Computed values

At the ωB97X-D3(BJ) level, the gas-phase silylation Ti(CH3)Cl3 + SiH2Cl2 → Ti(SiHCl2)Cl3 + CH4 shows a Ti-Si distance (new bond in the first product) of 2.50 Å, a Ti-Si Mayer bond order (new bond in the first product) of 0.93, a Hirshfeld charge on the Ti in the first product of 0.35 e, a H-C distance (new bond in the second product) of 1.10 Å and a H-C Mayer bond order (new bond in the second product) of 1.00.